Computed values

Pb2CdTe3 in Immm by DFT-r2SCAN -> unit-cell edge length a 4.498 angstrom, b 6.467 angstrom, c-axis length 13.46 angstrom, crystal density 7.717 g/cm³, mean nearest-neighbour distance 3.117 angstrom, minimum nearest-neighbour distance 3.047 angstrom
Ta4WSe10, Bi substituting for Ta (site 4 of 4) in a sheet, 1 in 8 by rMS-RPBEl -> vacuum work function 5.27 eV
Rh3CoMg4Si2 in Amm2, orthorhombic by MACE-MPA-0 (machine-learned potential) -> S-wave velocity of the polycrystalline material 2.646 km s⁻¹, Θ_D (elastic) 353.8 K
kaliochalcite (KH3Cu2S2O10), neutral oxygen vacancy (V(O)) (site 3 of 4), 36-atom cell by DFT-HSE06 -> calculated energy separation between the highest filled and lowest empty states 2.829 eV, total magnetization of the cell 4 Bohr magnetons, highest spin moment of any atom 0.775 Bohr magnetons
FeCaO2Br in C2/m, monoclinic by DFT-HSE06 -> net spin moment 1.00 μ_B/atom
ZnAg2Mg in P4/mmm, tetragonal by DFT-HSE06 -> calculated electronic band gap 0.00 eV
Tl2LaAcTeSe3 in Pm, monoclinic by DFT-r2SCAN -> bulk modulus K 33 GPa
Ge5S2Se2Te in Cm, (010) surface, 7.8 Å film by DFT-PBEsol -> CBM depth below vacuum 4.10 eV
Ni12Zr2Si7 in P-3, trigonal by PBEsol+DMFT -> largest long-lived d-shell local moment in the paramagnetic state 0.063 Bohr magnetons, instantaneous d-shell moment (maximum over sites) 0.991 Bohr magnetons
RuZr3O, film with its surfaces parallel to the (110) planes, about 9 Å thick (on the ordered crystal's own axes), with Ti for the outermost Zr by DFT-PBEsol -> vacuum work function 3.43 eV
TaTlF6 in R-3, rhombohedral, neutral hydrogen at an interstitial site (H(i)), 32-atom cell by DFT-PBEsol -> displacement d_max of the most displaced host atom 0.881 angstrom
GeBiTe3 in P-31m, trigonal, 2D sheet, 2 layers by r2SCAN+D3(BJ) -> hole effective mass (harmonic mean over directions) 0.573 m_e
Pd6YCa in P-6m2, hexagonal by DFT-r2SCAN -> unit-cell edge length a 5.853 angstrom, c-axis length 4.665 angstrom
Cs2MgCrH6 in P-3m1 by LDA+SOC -> net spin moment 0.20 μ_B/atom
NiPtBi2 in P-3m1 by WC -> D(E) averaged from about 0.4 eV below to about 0.4 eV above E_F 0.567 states/eV per atom
gold (Au) by r2SCAN+SOC (remark: doubtful) -> D(E) averaged from about 0.4 eV below to about 0.4 eV above E_F 0.357 states/eV per atom
RuTl2Cl2Br4 in C2/m, monoclinic, (110)-oriented surface, 17.0 Å film by DFT-HSE06 (remark: doubtful: this k-mesh is coarse for a metal) -> ionisation energy 6.75 eV
CoFe3La2As2N2 in Cm, monoclinic by DFT-PBEsol -> E_form -0.83 eV atom⁻¹
dicalcium cuprate (Ca2CuO3) in Immm, orthorhombic, hafnium incorporated on the calcium sublattice (Hf(Ca)), 1 in 10 by r2SCAN+SOC -> D(E) averaged from about 0.4 eV below to about 0.4 eV above E_F 0.214 states/eV per atom
Al2Ti6P in P-62m, hexagonal by DFT-r2SCAN -> volume per atom 16.2 Å^3/atom
SnAuNi4 in C2/m, monoclinic by BEEF-vdW -> calculated electronic band gap 0.00 eV
K2MoO3S in C2/m, neutral Mo interstitial, 28-atom cell by mBEEF -> total magnetization of the cell 2 Bohr magnetons, highest spin moment of any atom 1.558 Bohr magnetons
Zn6Mg2S7Se in Cm, monoclinic, indium incorporated on the zinc sublattice (In(Zn)) (site 1 of 6), 1 in 12 by MS-B86bl (remark: doubtful: it includes the strain energy of another functional's geometry) -> substitution energy E_sub 1.71 eV
Li2KSbSe4 in I-42m, tetragonal, (100)-oriented surface, 3.5 Å film by HSE12 -> calculated minimum direct energy gap 3.170 eV